Relaxed structures from a DFT study of these cases:
- bis(acetylacetonato)dicarbonylruthenium adsorbed on bare Pt(111)
- the reaction Ru(acac)2(CO)2 → C12H13O6Ru* + H* (by C-H scission; Ru(acac)2(CO)2 = bis(acetylacetonato)dicarbonylruthenium) on bare Pt(111)
- the reaction Ru(acac)2(CO)2 → Ru(acac)2(CO)* + CO* (Ru(acac)2(CO)2 = bis(acetylacetonato)dicarbonylruthenium) on bare Pt(111)
- the reaction Ru(acac)2(CO)2 → Ru(acac)(CO)2* + acac* (Ru(acac)2(CO)2 = bis(acetylacetonato)dicarbonylruthenium) on bare Pt(111)

They can include metastable forms and reference structures, such as a clean host or a free molecule. Learned potentials proposed many of the starting structures, and made any amorphous part.

A slab (C12H14O6Pt100Ru), relaxed in r2SCAN+rVV10 with the first 50 atoms held:
133
Lattice="13.878 0 0 -6.939 12.0187 0 0 0 30" pbc="T T F"
Pt 0 1.602 6
Pt 2.776 1.602 6
Pt 5.551 1.602 6
Pt 8.327 1.602 6
Pt 11.102 1.602 6
Pt -1.388 4.006 6
Pt 1.388 4.006 6
Pt 4.163 4.006 6
Pt 6.939 4.006 6
Pt 9.715 4.006 6
Pt -2.776 6.41 6
Pt 0 6.41 6
Pt 2.776 6.41 6
Pt 5.551 6.41 6
Pt 8.327 6.41 6
Pt -4.163 8.814 6
Pt -1.388 8.814 6
Pt 1.388 8.814 6
Pt 4.163 8.814 6
Pt 6.939 8.814 6
Pt -5.551 11.217 6
Pt -2.776 11.217 6
Pt 0 11.217 6
Pt 2.776 11.217 6
Pt 5.551 11.217 6
Pt 1.388 0.801 8.266
Pt 4.163 0.801 8.266
Pt 6.939 0.801 8.266
Pt 9.715 0.801 8.266
Pt 12.49 0.801 8.266
Pt 0 3.205 8.266
Pt 2.776 3.205 8.266
Pt 5.551 3.205 8.266
Pt 8.327 3.205 8.266
Pt 11.102 3.205 8.266
Pt -1.388 5.609 8.266
Pt 1.388 5.609 8.266
Pt 4.163 5.609 8.266
Pt 6.939 5.609 8.266
Pt 9.715 5.609 8.266
Pt -2.776 8.012 8.266
Pt 0 8.012 8.266
Pt 2.776 8.012 8.266
Pt 5.551 8.012 8.266
Pt 8.327 8.012 8.266
Pt -4.163 10.416 8.266
Pt -1.388 10.416 8.266
Pt 1.388 10.416 8.266
Pt 4.163 10.416 8.266
Pt 6.939 10.416 8.266
Pt 1.406 2.394 10.488
Pt 4.181 2.408 10.489
Pt 6.967 2.392 10.537
Pt -2.753 4.781 10.524
Pt -0.005 4.772 10.541
Pt 2.807 4.808 10.488
Pt 5.609 4.792 10.546
Pt -4.148 7.186 10.5
Pt -1.371 7.19 10.511
Pt 1.423 7.196 10.486
Pt 4.194 7.204 10.518
Pt 6.953 7.187 10.517
Pt -2.766 9.593 10.501
Pt 0.025 9.587 10.492
Pt 5.56 9.603 10.521
Pt 8.322 9.584 10.511
Pt -4.156 11.998 10.5
Pt -1.386 11.999 10.481
Pt 1.4 12.01 10.53
Pt 6.948 12.001 10.491
Pt 11.109 0.031 10.615
Pt 9.726 2.368 10.573
Pt 12.485 2.389 10.55
Pt 8.35 4.761 10.553
Pt 2.814 9.647 10.555
Pt 0.103 1.543 12.747
Pt 5.525 1.532 12.742
Pt -0.038 11.139 12.748
Pt 2.821 1.552 12.777
Pt 1.525 3.971 12.761
Pt 4.21 3.972 12.785
Pt 9.748 4.003 12.768
Pt 5.589 6.335 12.841
Pt -2.732 6.417 12.791
Pt 0.084 6.445 12.778
Pt 2.815 6.375 12.793
Pt 8.376 6.37 12.777
Pt -4.13 8.787 12.79
Pt -1.369 8.786 12.798
Pt 1.406 8.762 12.788
Pt 4.169 8.786 12.84
Pt 7.021 8.775 12.839
Pt -5.502 11.167 12.79
Pt -2.765 11.164 12.794
Pt 5.626 11.16 12.781
Pt 8.312 1.524 12.862
Pt -1.2 4.051 12.883
Pt 2.75 11.134 12.894
Pt 11.177 1.545 12.979
Pt 6.949 3.947 12.972
H 5.587 7.982 13.704
C 8.079 1.364 14.917
C -0.888 3.952 14.865
H 7.058 0.959 15.018
C 11.607 1.567 14.98
Ru 11.082 3.471 14.965
C 6.912 3.62 15.043
O 2.534 11.426 15.049
H 5.969 3.111 15.248
C 8.103 2.795 15.295
O -3.101 5.505 15.313
H 6.987 4.589 15.533
C 8.964 0.382 15.614
O 0.022 4.162 15.569
H -2.377 8.049 15.624
O 12.038 0.736 15.681
O 9.121 3.346 15.789
H -4.106 7.824 15.795
C -3.147 7.632 16.284
C -2.931 6.156 16.398
O 11.505 3.279 16.996
C 9.16 0.53 17.084
H 9.816 1.391 17.249
H -3.11 8.131 17.25
H 2.681 11.654 17.496
H 8.21 0.753 17.575
C -2.566 5.583 17.616
C -2.313 4.227 17.844
H -2.463 6.25 18.46
H -0.821 3.591 19.204
C -1.897 3.784 19.218
H 11.488 2.845 19.467
H -2.112 4.534 19.975

A slab (C12H14O6Pt100Ru), relaxed in r2SCAN+rVV10 with the first 50 atoms held:
133
Lattice="13.878 0 0 -6.939 12.0187 0 0 0 30" pbc="T T F"
Pt 0 1.602 6
Pt 2.776 1.602 6
Pt 5.551 1.602 6
Pt 8.327 1.602 6
Pt 11.102 1.602 6
Pt -1.388 4.006 6
Pt 1.388 4.006 6
Pt 4.163 4.006 6
Pt 6.939 4.006 6
Pt 9.715 4.006 6
Pt -2.776 6.41 6
Pt 0 6.41 6
Pt 2.776 6.41 6
Pt 5.551 6.41 6
Pt 8.327 6.41 6
Pt -4.163 8.814 6
Pt -1.388 8.814 6
Pt 1.388 8.814 6
Pt 4.163 8.814 6
Pt 6.939 8.814 6
Pt -5.551 11.217 6
Pt -2.776 11.217 6
Pt 0 11.217 6
Pt 2.776 11.217 6
Pt 5.551 11.217 6
Pt 1.388 0.801 8.266
Pt 4.163 0.801 8.266
Pt 6.939 0.801 8.266
Pt 9.715 0.801 8.266
Pt 12.49 0.801 8.266
Pt 0 3.205 8.266
Pt 2.776 3.205 8.266
Pt 5.551 3.205 8.266
Pt 8.327 3.205 8.266
Pt 11.102 3.205 8.266
Pt -1.388 5.609 8.266
Pt 1.388 5.609 8.266
Pt 4.163 5.609 8.266
Pt 6.939 5.609 8.266
Pt 9.715 5.609 8.266
Pt -2.776 8.012 8.266
Pt 0 8.012 8.266
Pt 2.776 8.012 8.266
Pt 5.551 8.012 8.266
Pt 8.327 8.012 8.266
Pt -4.163 10.416 8.266
Pt -1.388 10.416 8.266
Pt 1.388 10.416 8.266
Pt 4.163 10.416 8.266
Pt 6.939 10.416 8.266
Pt 0.027 0.003 10.499
Pt 2.791 -0.001 10.495
Pt -1.364 2.395 10.505
Pt 4.182 2.409 10.49
Pt 6.958 2.404 10.496
Pt 9.736 2.399 10.506
Pt -2.744 4.804 10.501
Pt 0.037 4.8 10.541
Pt 2.772 4.81 10.537
Pt 5.58 4.824 10.518
Pt 8.359 4.811 10.504
Pt -4.15 7.216 10.502
Pt -1.361 7.21 10.494
Pt 4.2 7.2 10.54
Pt -5.544 9.612 10.497
Pt -2.76 9.612 10.496
Pt 0.037 9.605 10.536
Pt 5.553 9.601 10.527
Pt -1.375 12.006 10.496
Pt 1.4 12.014 10.501
Pt 4.181 12.01 10.497
Pt 1.405 2.431 10.552
Pt 1.425 7.241 10.565
Pt 6.934 7.192 10.576
Pt 2.789 9.593 10.57
Pt 4.249 3.961 12.73
Pt 0.032 1.587 12.798
Pt 2.818 1.566 12.761
Pt 5.6 1.593 12.777
Pt 8.38 1.6 12.791
Pt 11.154 1.61 12.796
Pt -1.371 3.984 12.794
Pt 7.03 3.967 12.775
Pt 9.768 3.996 12.792
Pt -2.722 6.401 12.784
Pt 0.002 6.387 12.761
Pt 2.84 6.388 12.775
Pt 8.438 6.403 12.794
Pt -4.127 8.82 12.795
Pt -1.415 8.822 12.773
Pt 4.266 8.847 12.831
Pt 7.041 8.843 12.803
Pt -5.502 11.224 12.799
Pt -2.743 11.214 12.793
Pt 5.615 11.24 12.781
Pt 0.007 11.264 12.779
Pt 2.831 11.273 12.771
Pt 1.396 8.818 12.943
Pt 1.418 3.994 12.981
Pt 5.686 6.396 12.973
C 1.214 9.05 14.747
C 5.931 6.226 15.033
C 1.49 4.01 15.138
Ru 4 6.214 15.12
O 4.064 8.287 15.114
H 5.315 10.684 15.254
H 0.707 3.296 15.393
O 3.872 4.187 15.422
H 3.573 10.833 15.375
H 2.205 1.441 15.525
C 2.823 3.5 15.466
H -0.966 5.017 15.5
C 1.154 5.36 15.612
O 6.922 6.22 15.657
H 3.954 1.719 15.786
O 1.987 6.276 15.768
O 1.095 9.225 15.872
C 4.457 10.475 15.913
C 2.951 2.1 15.971
H -0.494 6.664 16.014
C -0.248 5.605 16.074
C 4.368 9.007 16.144
H 4.576 11.028 16.842
H 2.78 2.123 17.055
H -0.309 5.294 17.124
O 4.295 6.159 17.146
C 4.606 8.509 17.422
C 4.56 7.178 17.856
H 4.837 9.247 18.176
H 5.814 6.348 19.346
C 4.854 6.867 19.295
H 4.097 6.185 19.682
H 4.898 7.762 19.911

A slab (C12H14O6Pt100Ru), relaxed in r2SCAN+rVV10 with the first 50 atoms held:
133
Lattice="13.878 0 0 -6.939 12.0187 0 0 0 30" pbc="T T F"
Pt 0 1.602 6
Pt 2.776 1.602 6
Pt 5.551 1.602 6
Pt 8.327 1.602 6
Pt 11.102 1.602 6
Pt -1.388 4.006 6
Pt 1.388 4.006 6
Pt 4.163 4.006 6
Pt 6.939 4.006 6
Pt 9.715 4.006 6
Pt -2.776 6.41 6
Pt 0 6.41 6
Pt 2.776 6.41 6
Pt 5.551 6.41 6
Pt 8.327 6.41 6
Pt -4.163 8.814 6
Pt -1.388 8.814 6
Pt 1.388 8.814 6
Pt 4.163 8.814 6
Pt 6.939 8.814 6
Pt -5.551 11.217 6
Pt -2.776 11.217 6
Pt 0 11.217 6
Pt 2.776 11.217 6
Pt 5.551 11.217 6
Pt 1.388 0.801 8.266
Pt 4.163 0.801 8.266
Pt 6.939 0.801 8.266
Pt 9.715 0.801 8.266
Pt 12.49 0.801 8.266
Pt 0 3.205 8.266
Pt 2.776 3.205 8.266
Pt 5.551 3.205 8.266
Pt 8.327 3.205 8.266
Pt 11.102 3.205 8.266
Pt -1.388 5.609 8.266
Pt 1.388 5.609 8.266
Pt 4.163 5.609 8.266
Pt 6.939 5.609 8.266
Pt 9.715 5.609 8.266
Pt -2.776 8.012 8.266
Pt 0 8.012 8.266
Pt 2.776 8.012 8.266
Pt 5.551 8.012 8.266
Pt 8.327 8.012 8.266
Pt -4.163 10.416 8.266
Pt -1.388 10.416 8.266
Pt 1.388 10.416 8.266
Pt 4.163 10.416 8.266
Pt 6.939 10.416 8.266
Pt -0.002 0.002 10.499
Pt 2.76 0 10.499
Pt 4.154 2.386 10.502
Pt 6.932 2.42 10.529
Pt 9.704 2.39 10.499
Pt 12.483 2.393 10.498
Pt 2.751 4.789 10.539
Pt 5.544 4.802 10.546
Pt 8.315 4.821 10.531
Pt 11.103 4.801 10.489
Pt -1.364 7.184 10.55
Pt 1.363 7.203 10.537
Pt 4.142 7.174 10.547
Pt 6.933 7.202 10.53
Pt 9.7 7.204 10.513
Pt -2.783 9.593 10.491
Pt -0.015 9.608 10.51
Pt 2.758 9.6 10.499
Pt 5.537 9.6 10.491
Pt 8.323 9.617 10.499
Pt -1.397 12.006 10.5
Pt 1.372 12.007 10.499
Pt 4.152 12.001 10.502
Pt 1.375 2.447 10.576
Pt 0.007 4.811 10.57
Pt -0.047 1.528 12.791
Pt 2.778 1.518 12.8
Pt 5.53 1.546 12.791
Pt 8.328 1.546 12.791
Pt 11.085 1.562 12.792
Pt 4.15 3.942 12.769
Pt 6.927 3.918 12.832
Pt -1.435 3.957 12.758
Pt 9.719 3.953 12.751
Pt -2.847 6.407 12.76
Pt 5.529 6.406 12.833
Pt 2.811 6.454 12.766
Pt -4.185 8.83 12.792
Pt -1.445 8.859 12.793
Pt 1.365 8.855 12.786
Pt 4.146 8.858 12.792
Pt 6.917 8.86 12.755
Pt -5.572 11.204 12.804
Pt -2.799 11.197 12.784
Pt -0.018 11.211 12.802
Pt 2.756 11.214 12.803
Pt 5.523 11.202 12.792
Pt 8.315 6.412 12.863
Pt -0.115 6.459 12.926
Pt 1.379 3.888 12.975
Ru 1.626 5.811 14.912
C -0.302 6.24 14.887
C 1.182 3.867 14.962
O 7.256 4.069 14.993
C 8.229 6.268 14.98
O 5.857 6.631 14.978
C 8.2 4.825 15.306
C 7.004 7.033 15.279
H 9.117 6.751 15.385
O -1.147 6.328 15.698
O 1.797 7.654 15.719
H 3.033 10.028 15.66
O 0.927 3.071 15.779
H 8.052 8.839 15.782
H 10.265 4.747 15.893
H 6.273 8.927 15.947
H 9.36 3.211 16.086
O 3.145 5.229 16.093
C 7.151 8.296 16.074
C 9.309 4.295 16.165
C 2.732 8.106 16.468
C 2.728 9.592 16.622
H 1.716 9.949 16.818
H 5.504 4.625 16.85
C 3.857 5.952 16.876
C 3.701 7.32 17.086
H 7.258 8.031 17.134
H 9.104 4.571 17.206
H 3.41 9.93 17.399
C 4.925 5.183 17.588
H 4.409 7.812 17.738
H 5.575 5.832 18.171
H 4.455 4.454 18.252

A slab (C12H14O6Pt100Ru), relaxed in r2SCAN+rVV10 with the first 50 atoms held:
133
Lattice="13.878 0 0 -6.939 12.0187 0 0 0 30" pbc="T T F"
Pt 0 1.602 6
Pt 2.776 1.602 6
Pt 5.551 1.602 6
Pt 8.327 1.602 6
Pt 11.102 1.602 6
Pt -1.388 4.006 6
Pt 1.388 4.006 6
Pt 4.163 4.006 6
Pt 6.939 4.006 6
Pt 9.715 4.006 6
Pt -2.776 6.41 6
Pt 0 6.41 6
Pt 2.776 6.41 6
Pt 5.551 6.41 6
Pt 8.327 6.41 6
Pt -4.163 8.814 6
Pt -1.388 8.814 6
Pt 1.388 8.814 6
Pt 4.163 8.814 6
Pt 6.939 8.814 6
Pt -5.551 11.217 6
Pt -2.776 11.217 6
Pt 0 11.217 6
Pt 2.776 11.217 6
Pt 5.551 11.217 6
Pt 1.388 0.801 8.266
Pt 4.163 0.801 8.266
Pt 6.939 0.801 8.266
Pt 9.715 0.801 8.266
Pt 12.49 0.801 8.266
Pt 0 3.205 8.266
Pt 2.776 3.205 8.266
Pt 5.551 3.205 8.266
Pt 8.327 3.205 8.266
Pt 11.102 3.205 8.266
Pt -1.388 5.609 8.266
Pt 1.388 5.609 8.266
Pt 4.163 5.609 8.266
Pt 6.939 5.609 8.266
Pt 9.715 5.609 8.266
Pt -2.776 8.012 8.266
Pt 0 8.012 8.266
Pt 2.776 8.012 8.266
Pt 5.551 8.012 8.266
Pt 8.327 8.012 8.266
Pt -4.163 10.416 8.266
Pt -1.388 10.416 8.266
Pt 1.388 10.416 8.266
Pt 4.163 10.416 8.266
Pt 6.939 10.416 8.266
Pt 1.409 2.397 10.494
Pt 4.19 2.404 10.495
Pt 6.983 2.371 10.536
Pt -2.747 4.778 10.537
Pt 2.797 4.805 10.498
Pt 5.587 4.793 10.493
Pt 8.376 4.777 10.513
Pt -4.139 7.194 10.503
Pt -1.365 7.189 10.511
Pt 1.417 7.191 10.488
Pt 4.18 7.206 10.502
Pt 6.957 7.19 10.498
Pt -2.762 9.599 10.507
Pt 0.023 9.591 10.495
Pt 2.809 9.649 10.538
Pt 5.566 9.608 10.505
Pt 8.337 9.595 10.504
Pt -6.924 12.006 10.493
Pt -4.149 12.008 10.503
Pt -1.38 12.002 10.493
Pt 1.41 12.01 10.549
Pt 11.117 0.031 10.616
Pt 9.725 2.363 10.594
Pt 12.483 2.389 10.556
Pt -0.009 4.764 10.55
Pt 0.106 1.55 12.748
Pt 2.834 1.567 12.783
Pt 5.551 1.566 12.77
Pt 1.528 3.983 12.777
Pt 4.234 3.985 12.788
Pt 6.954 3.993 12.773
Pt 9.711 4.008 12.783
Pt -2.741 6.417 12.785
Pt 0.094 6.438 12.782
Pt 2.842 6.386 12.804
Pt 5.595 6.383 12.793
Pt 8.355 6.386 12.781
Pt -4.132 8.788 12.796
Pt -1.365 8.784 12.797
Pt 1.42 8.756 12.776
Pt 4.229 8.751 12.798
Pt 6.994 8.758 12.797
Pt -0.023 11.147 12.752
Pt 5.644 11.133 12.784
Pt -5.494 11.169 12.788
Pt -2.754 11.179 12.798
Pt 8.316 1.538 12.943
Pt -1.222 4.055 12.905
Pt 2.783 11.106 12.874
Pt 11.178 1.534 12.983
C -0.963 3.984 14.89
C 8.173 1.171 14.993
C 11.637 1.554 14.964
Ru 11.02 3.437 14.981
O 2.69 11.274 15.001
H 7.207 0.641 15.072
O 10.643 5.434 15.395
H 5.914 2.58 15.455
C 9.135 0.212 15.61
C 8.057 2.508 15.607
O -0.073 4.227 15.611
O 12.123 0.747 15.659
H -2.513 7.979 15.706
O 9.029 3.26 15.79
H -4.234 7.735 15.916
C 6.717 2.967 16.087
H 6.675 4.054 16.131
C -3.263 7.55 16.381
C -3.028 6.075 16.477
O 11.431 3.203 17.012
C 9.405 0.324 17.073
H 6.57 2.566 17.098
H 9.984 1.236 17.255
H -3.205 8.042 17.349
H 3.033 11.482 17.417
H 8.464 0.416 17.621
C -2.609 5.495 17.676
C -2.36 4.136 17.877
H -2.474 6.153 18.522
H -0.904 3.293 19.166
C -1.931 3.66 19.235
H 11.325 2.817 19.539
H -1.984 4.446 19.984
